Relaxed structures from a DFT study of these cases:
- the reaction Al(OiPr)* + F* + iPrOH(g) → Al(OiPr)2* + HF(g) at a top Al atom (originally bonded to 3 O and 3 F) on fluorinated α-Al2O3(0001), with 15.3 F per nm²
- the reaction Al(OiPr)2* + F* → Al vacancy + AlF(OiPr)2(g) at a top Al atom (originally bonded to 3 O and 3 F) on fluorinated α-Al2O3(0001), with 15.3 F per nm²
- the reaction Al* + 3 F* → Al vacancy + AlF3(g) at a top Al atom (originally bonded to 3 O and 3 F) on fluorinated α-Al2O3(0001), with 15.3 F per nm²
- the reaction Al* + 3 F* + 2 iPrOH(g) → Al vacancy + AlF(OiPr)2(g) + 2 HF(g) at a top Al atom (originally bonded to 3 O and 3 F) on fluorinated α-Al2O3(0001), with 15.3 F per nm²
- a top Al atom (originally bonded to 3 O and 3 F) carrying 1 OiPr (the surface has 1 F fewer) on fluorinated α-Al2O3(0001), with 15.3 F per nm²
- a top Al atom (originally bonded to 3 O and 3 F) carrying 2 OiPr (the surface has 2 F fewer) on fluorinated α-Al2O3(0001), with 15.3 F per nm²

They can include metastable forms and reference structures, such as a clean host or a free molecule. Learned potentials proposed many of the starting structures, and made any amorphous part.

A slab (Al42C6F40H14O44), relaxed in r2SCAN+rVV10 with the first 28 atoms held:
146
Lattice="12.5758 0 0 -6.2879 10.891 0 0 0 25" pbc="T T F"
F 10.91 0.639 6
F 1.387 1.123 6.001
F 3.873 1.349 6.001
F 6.419 2.195 6.001
F 9.472 2.679 6
F -0.618 2.905 6
F 1.928 3.751 6
F 4.981 4.235 6
F 7.466 4.461 6
F -2.563 5.307 6
F 0.489 5.791 6
F 2.975 6.017 6
F 5.521 6.863 6
F -4.002 7.347 6
F -1.516 7.573 6
F 1.03 8.419 6.001
F 4.082 8.903 6
F 6.568 9.129 6
F -3.462 9.975 6
F -0.409 10.459 6
F 2.077 10.684 6
Al 5.391 1.038 6.824
Al 0.899 2.593 6.824
Al 8.984 4.149 6.824
Al 4.492 5.705 6.824
Al 0.001 7.261 6.824
Al -4.491 8.817 6.824
Al 3.594 10.373 6.824
Al 6.291 3.629 7.149
Al 1.797 5.187 7.148
Al -2.696 6.743 7.149
Al 2.689 0.517 7.155
Al 10.784 2.07 7.159
Al 5.391 8.306 7.159
Al 0.9 9.854 7.151
O 4.278 0.077 8.062
O 6.78 0.556 8.064
O 9.615 0.923 8.075
O -0.214 1.629 8.086
O 2.283 2.109 8.065
O 5.114 2.48 8.062
O 7.876 3.182 8.065
O 10.372 3.665 8.064
O 0.621 4.035 8.061
O 3.382 4.743 8.06
O 5.881 5.221 8.061
O 8.705 5.588 8.058
O -1.11 6.302 8.057
O 1.389 6.782 8.055
O 4.217 7.149 8.062
O 6.972 7.86 8.066
O -3.106 8.335 8.06
O -0.279 8.705 8.061
O 2.486 9.413 8.063
O 4.984 9.9 8.091
O -4.773 10.26 8.081
Al 8.093 1.55 8.877
Al 3.589 3.111 8.865
Al -0.897 4.669 8.861
Al 7.188 6.225 8.866
Al 2.696 7.784 8.866
Al -1.805 9.334 8.87
Al 0.006 0.002 8.951
Al 5.388 1.037 9.416
Al 0.886 2.587 9.436
Al 8.993 4.133 9.425
Al 4.5 5.71 9.419
Al -0.002 7.268 9.409
Al -4.511 8.82 9.434
Al 3.615 10.376 9.451
O 8.361 0.109 10.238
O 3.868 1.671 10.228
O 6.692 2.034 10.237
O 2.203 3.599 10.231
O 4.706 4.074 10.235
O 7.467 4.761 10.232
O -2.284 5.167 10.215
O 0.216 5.638 10.218
O 2.967 6.332 10.217
O 5.807 6.697 10.235
O 8.304 7.176 10.223
O -1.521 7.898 10.232
O 1.306 8.259 10.22
O -3.185 9.817 10.234
O -0.687 10.296 10.231
O 11.192 0.486 10.325
O 1.101 0.968 10.273
O 9.203 2.511 10.257
O -0.624 3.233 10.257
O 3.814 8.733 10.255
O 6.558 9.453 10.283
Al 2.688 0.518 11.139
Al 1.8 5.196 11.131
Al -2.697 6.752 11.141
Al 0.891 9.848 11.138
Al 10.801 2.076 11.249
Al 6.284 3.62 11.153
Al 5.403 8.293 11.218
Al -0.905 4.698 11.432
Al 7.203 6.182 11.44
Al 2.703 7.77 11.446
Al 8.073 1.553 11.461
Al 3.596 3.121 11.451
Al -1.8 9.341 11.463
Al 12.544 0.003 11.626
F 7.046 0.39 12.299
F 9.545 1.251 12.349
F 2.576 1.969 12.288
F 5.098 2.796 12.305
F 7.583 3.013 12.315
F -1.984 3.597 12.281
F 0.61 4.401 12.288
F 3.098 4.581 12.3
F 6.166 5.051 12.305
F 8.721 5.888 12.287
F -1.374 6.161 12.288
F 1.664 6.63 12.291
F 4.198 7.356 12.284
F 6.753 7.621 12.289
F -2.833 8.186 12.302
F -0.289 9.018 12.3
F 2.187 9.23 12.277
F -4.718 10.56 12.32
F -2.269 10.817 12.296
O -0.507 1.496 12.529
O 5.288 9.638 12.487
H -0.028 3.102 13.697
C -0.314 2.076 13.886
C 5.233 9.63 13.957
H 1.727 1.314 14.091
H 3.12 10.085 14.122
H 7.265 8.898 14.244
H 5.484 10.65 14.207
H 10.191 2.671 14.272
H 3.502 8.363 14.342
H 6.009 7.679 14.535
C 3.848 9.381 14.516
C 6.26 8.735 14.628
C 0.83 1.454 14.678
C 10.99 2.092 14.723
H 10.61 1.095 14.939
H 0.572 0.509 15.154
H 1.067 2.157 15.479
H 3.907 9.525 15.597
H -1.332 2.562 15.676
H 6.256 8.986 15.691

A slab (Al42C6F40H14O44), relaxed in r2SCAN+rVV10 with the first 28 atoms held:
146
Lattice="12.5758 0 0 -6.2879 10.891 0 0 0 25" pbc="T T F"
F 10.91 0.639 6
F 1.387 1.123 6.001
F 3.873 1.349 6.001
F 6.419 2.195 6.001
F 9.472 2.679 6
F -0.618 2.905 6
F 1.928 3.751 6
F 4.981 4.235 6
F 7.466 4.461 6
F -2.563 5.307 6
F 0.489 5.791 6
F 2.975 6.017 6
F 5.521 6.863 6
F -4.002 7.347 6
F -1.516 7.573 6
F 1.03 8.419 6.001
F 4.082 8.903 6
F 6.568 9.129 6
F -3.462 9.975 6
F -0.409 10.459 6
F 2.077 10.684 6
Al 5.391 1.038 6.824
Al 0.899 2.593 6.824
Al 8.984 4.149 6.824
Al 4.492 5.705 6.824
Al 0.001 7.261 6.824
Al -4.491 8.817 6.824
Al 3.594 10.373 6.824
Al 6.29 3.63 7.149
Al 1.797 5.186 7.148
Al -2.696 6.743 7.149
Al 2.689 0.517 7.156
Al 10.784 2.07 7.158
Al 5.392 8.306 7.16
Al 0.9 9.853 7.151
O 4.28 0.076 8.062
O 6.78 0.556 8.064
O 9.614 0.921 8.075
O -0.215 1.628 8.085
O 2.283 2.11 8.064
O 5.115 2.481 8.061
O 7.875 3.183 8.063
O 10.37 3.665 8.061
O 0.621 4.036 8.06
O 3.382 4.743 8.06
O 5.88 5.223 8.063
O 8.703 5.59 8.057
O -1.109 6.303 8.057
O 1.388 6.782 8.057
O 4.217 7.149 8.064
O 6.972 7.861 8.068
O -3.105 8.334 8.061
O -0.278 8.704 8.062
O 2.486 9.412 8.064
O 4.985 9.899 8.092
O -4.773 10.259 8.083
Al 8.093 1.552 8.876
Al 3.59 3.11 8.864
Al -0.899 4.668 8.861
Al 7.187 6.226 8.867
Al 2.696 7.781 8.865
Al -1.803 9.334 8.871
Al 0.007 0.003 8.954
Al 5.391 1.035 9.415
Al 0.887 2.588 9.434
Al 8.992 4.136 9.422
Al 4.496 5.711 9.422
Al -0.003 7.265 9.412
Al -4.509 8.822 9.435
Al 3.611 10.374 9.448
O 8.361 0.105 10.241
O 3.872 1.672 10.22
O 6.693 2.033 10.237
O 9.198 2.505 10.243
O -0.628 3.236 10.241
O 2.202 3.597 10.233
O 4.707 4.076 10.236
O 7.467 4.762 10.232
O -2.285 5.174 10.205
O 0.215 5.635 10.225
O 2.958 6.328 10.216
O 5.807 6.701 10.238
O 8.301 7.179 10.229
O -1.52 7.898 10.233
O 1.305 8.261 10.228
O -3.183 9.818 10.234
O -0.684 10.295 10.233
O 11.189 0.475 10.329
O 1.099 0.969 10.267
O 3.813 8.737 10.258
O 6.561 9.455 10.291
Al 2.691 0.523 11.134
Al 1.789 5.184 11.143
Al -2.696 6.751 11.14
Al 0.894 9.849 11.148
Al 10.796 2.084 11.227
Al 6.287 3.618 11.152
Al 5.405 8.303 11.21
Al 3.601 3.121 11.448
Al -0.909 4.69 11.434
Al 7.201 6.183 11.445
Al 2.69 7.766 11.442
Al 8.075 1.55 11.459
Al -1.798 9.341 11.464
Al 12.54 0.012 11.641
F -2.039 3.605 12.226
F 7.051 0.391 12.305
F 9.555 1.249 12.343
F 2.595 1.961 12.278
F 5.103 2.796 12.303
F 7.589 3.011 12.312
F 0.589 4.376 12.305
F 3.091 4.573 12.307
F 6.166 5.048 12.306
F 8.72 5.889 12.289
F -1.379 6.155 12.289
F 1.658 6.622 12.295
F 4.188 7.346 12.258
F 6.742 7.608 12.318
F -2.833 8.187 12.303
F -0.286 9.017 12.304
F 2.199 9.224 12.299
F -4.715 10.582 12.32
F -2.265 10.814 12.294
O -0.479 1.57 12.481
O 5.327 9.63 12.545
H 5.177 8.097 13.901
C -0.469 1.682 13.96
C 5.3 9.172 13.959
H 1.242 2.992 14.147
H -5.129 8.96 14.134
H 1.657 1.273 14.206
H 10.078 2.475 14.248
H 11.837 0.692 14.3
H -1.211 3.68 14.439
H 3.175 9.179 14.365
C 0.913 2.012 14.487
H 3.891 10.77 14.486
C -1.478 2.634 14.583
C 6.614 9.375 14.697
C 4.07 9.713 14.674
H -5.728 10.405 14.949
H 0.855 2.032 15.578
H 6.537 8.821 15.635
H 11.129 2.435 15.656
H 4.193 9.571 15.749

A slab (Al42C6F40H14O44), relaxed in r2SCAN+rVV10 with the first 28 atoms held:
146
Lattice="12.5758 0 0 -6.2879 10.891 0 0 0 25" pbc="T T F"
F 10.91 0.639 6
F 1.387 1.123 6.001
F 3.873 1.349 6.001
F 6.419 2.195 6.001
F 9.472 2.679 6
F -0.618 2.905 6
F 1.928 3.751 6
F 4.981 4.235 6
F 7.466 4.461 6
F -2.563 5.307 6
F 0.489 5.791 6
F 2.975 6.017 6
F 5.521 6.863 6
F -4.002 7.347 6
F -1.516 7.573 6
F 1.03 8.419 6.001
F 4.082 8.903 6
F 6.568 9.129 6
F -3.462 9.975 6
F -0.409 10.459 6
F 2.077 10.684 6
Al 5.391 1.038 6.824
Al 0.899 2.593 6.824
Al 8.984 4.149 6.824
Al 4.492 5.705 6.824
Al 0.001 7.261 6.824
Al -4.491 8.817 6.824
Al 3.594 10.373 6.824
Al 6.289 3.632 7.149
Al 1.797 5.185 7.148
Al 0.899 9.854 7.149
Al 2.689 0.515 7.159
Al 10.785 2.071 7.156
Al -2.694 6.744 7.152
Al 5.394 8.304 7.158
O 4.277 0.076 8.065
O 6.778 0.556 8.062
O 9.609 0.922 8.067
O -0.211 1.627 8.082
O 2.283 2.106 8.064
O 5.115 2.481 8.061
O 7.873 3.188 8.063
O 10.371 3.668 8.063
O 0.623 4.034 8.058
O 3.387 4.742 8.053
O 5.885 5.227 8.062
O 8.706 5.593 8.065
O -1.111 6.299 8.062
O 1.384 6.781 8.055
O 4.219 7.148 8.059
O 6.974 7.865 8.075
O -3.105 8.338 8.067
O -0.279 8.704 8.059
O 2.483 9.411 8.06
O 4.988 9.892 8.086
O -4.776 10.256 8.091
Al 8.088 1.553 8.87
Al 3.591 3.11 8.86
Al -0.892 4.664 8.871
Al 7.187 6.232 8.876
Al 2.696 7.777 8.857
Al -1.798 9.335 8.872
Al -0.001 0.005 8.953
Al 5.383 1.04 9.423
Al 0.904 2.574 9.434
Al 8.988 4.148 9.417
Al 4.499 5.717 9.418
Al -0.004 7.26 9.412
Al 3.604 10.364 9.434
Al -4.5 8.831 9.45
O 8.362 0.109 10.238
O 3.873 1.679 10.233
O 6.698 2.036 10.238
O 9.198 2.514 10.23
O -0.62 3.225 10.235
O 2.212 3.608 10.211
O 4.723 4.086 10.228
O 7.473 4.775 10.239
O -2.284 5.15 10.235
O 0.208 5.628 10.23
O 2.946 6.327 10.192
O 5.814 6.708 10.237
O 8.304 7.188 10.247
O -1.518 7.895 10.23
O 1.298 8.263 10.225
O 3.801 8.729 10.238
O -0.677 10.295 10.228
O 11.187 0.461 10.28
O 1.106 0.947 10.278
O 6.568 9.443 10.331
O -3.187 9.827 10.266
Al 10.785 2.069 11.145
Al 1.791 5.184 11.131
Al -2.685 6.742 11.149
Al 0.9 9.851 11.146
Al 2.679 0.537 11.218
Al 6.301 3.629 11.152
Al 5.374 8.295 11.221
Al 3.622 3.152 11.429
Al 2.679 7.762 11.426
Al 8.084 1.554 11.458
Al -0.898 4.664 11.464
Al 7.197 6.209 11.461
Al -1.79 9.348 11.455
Al 6.283 10.843 11.635
F 4.187 7.295 12.19
F 7.072 0.392 12.312
F 9.591 1.261 12.302
F -0.494 1.522 12.316
F 2.57 2.058 12.254
F 5.112 2.811 12.303
F 7.603 3.016 12.309
F -1.937 3.522 12.3
F 0.621 4.349 12.297
F 3.119 4.612 12.278
F 6.173 5.056 12.311
F 8.713 5.909 12.308
F -1.374 6.134 12.304
F 1.648 6.623 12.283
F -2.798 8.177 12.3
F -0.279 9.022 12.301
F 2.209 9.22 12.3
F -2.199 10.841 12.295
F 6.697 7.627 12.36
O 5.171 9.664 12.502
O -4.725 10.712 12.536
C 5.071 9.521 13.981
C -4.601 10.783 14.011
H -4.54 8.608 14.059
H 11.233 0.803 14.242
H 3.525 1.055 14.302
H 4.779 7.367 14.294
H 3.266 8.305 14.259
H 6.093 9.385 14.316
H 3.408 10.837 14.345
H 0.669 0.053 14.353
H 2.03 2.011 14.42
H -3 9.391 14.425
C 4.318 8.319 14.535
C -4.081 9.463 14.549
C 2.483 1.043 14.613
C 4.47 10.778 14.582
H 4.362 8.437 15.62
H -4.294 9.411 15.62
H 2.461 0.875 15.692
H 4.575 10.724 15.667

A molecule (AlC6FH14O2), relaxed in r2SCAN+rVV10:
24
AlC6FH14O2
Al -1.566 0.049 0.474
F -2.755 -0.367 1.53
O -1.87 1.324 -0.566
C -1.097 1.943 -1.587
C -0.795 0.949 -2.695
C 0.168 2.545 -1
H -1.721 2.749 -1.991
H -0.167 0.14 -2.311
H -1.719 0.521 -3.086
H -0.264 1.431 -3.518
H 0.807 1.753 -0.597
H 0.734 3.084 -1.763
H -0.078 3.242 -0.198
O -0.115 -0.79 0.438
C 0.474 -1.837 1.202
C 0.327 -1.564 2.689
C 1.927 -1.96 0.785
H -0.046 -2.773 0.959
H -0.726 -1.481 2.968
H 0.834 -0.631 2.947
H 0.771 -2.368 3.278
H 2.463 -1.039 1.026
H 2.002 -2.13 -0.289
H 2.411 -2.789 1.305
